Calculations on AgGa$_{4}$Al (C2/c, monoclinic) with DFT-r2SCAN yield an interband ε2 (3 eV) of 9.2 and an interband ε2 (5 eV) of 2.7.

With DFT-r2SCAN, we obtain for BaPd$_{2}$Si$_{2}$ (Cmcm, orthorhombic) an interband ε2 (3 eV) of 7.6 and an interband ε2 (5 eV) of 5.6.

With DFT-r2SCAN, we obtain for PtAgSb (F-43m) an interband ε2 (3 eV) of 9.8 and an interband ε2 (5 eV) of 5.2.

Calculations on MgAu4Al3 (I4/mmm) with DFT-r2SCAN yield an interband ε2 (0.5 eV) of 64, an interband ε2 (0.75 eV) of 50, an interband ε2 (1 eV) of 49, an interband ε2 (1.25 eV) of 45, an interband ε2 (1.5 eV) of 37 and an interband ε2 (2 eV) of 20.